PtIrNi2Si2 [P3m1] / PET-OMat-S (machine-learned potential) / lowest optical phonon at the zone centre (negative if imaginary): 97.71 cm⁻¹
Al2PSb [R3m, No. 160], (11-20) in-plane biaxial strain of -2.4%, no out-of-plane cell relaxation / PET-OMAD-S (machine-learned potential) / lowest optical phonon at the zone centre (negative if imaginary): 57.54 cm⁻¹
cubic strontium fluoride [Fm-3m, No. 225] / DFT (PBEsol) / lowest optical phonon at the zone centre (negative if imaginary): 213.1 cm⁻¹ / mean electronic relative permittivity: 2.280 / long-wavelength refractive index (mean over directions): 1.510 / birefringence (extraordinary less ordinary index): 0.000 [experimental value: electronic permittivity 2.07 (fluorite), refractive index 1.438 (single crystal, at 589 nm, undoped, refractometer)]
lanthanum lutetium oxide [I4/mcm, No. 140] / SevenNet-0 (machine-learned potential) / lowest optical phonon at the zone centre (negative if imaginary): -216.1 cm⁻¹
AlAs2In2Sb [I-4m2, No. 119], (001) in-plane biaxial strain of -3%, no out-of-plane cell relaxation / PET-OMat-S (machine-learned potential) / lowest optical phonon at the zone centre (negative if imaginary): 35.36 cm⁻¹
MgBeSe2 [P63mc] / PET-MAD-S 1.6 (machine-learned potential) / lowest optical phonon at the zone centre (negative if imaginary): -96.37 cm⁻¹
PbSeSnTe [R3m, No. 160], under biaxial strain of -1.2% in the (0001) plane / PET-OMat-S (machine-learned potential) / lowest optical phonon at the zone centre (negative if imaginary): 43.56 cm⁻¹
K5RbS6 [Amm2, No. 38], (100) in-plane biaxial strain of -4.5%, no out-of-plane cell relaxation / DFT (PBE) / lowest optical phonon at the zone centre (negative if imaginary): 74.99 cm⁻¹ / mean electronic relative permittivity: 3.178